1. bare hexagonal La₂O₃(0001) surface, surface O atom (bonded to 4 La; 1.1 Å below the adsorbate-free surface's top heavy atom) beside reacted SiHCl3 (split into Cl2HSi (on La and O) and Cl (on La)), coverage 0.83 per nm²: r2SCAN ΔSCF on r2SCAN+rVV10 geometries (remark: its lab check passed, but had no case like this; the substrate's O line converged slowly; other products may be lower) O 1s initial-state shift vs. the substrate line -0.34 eV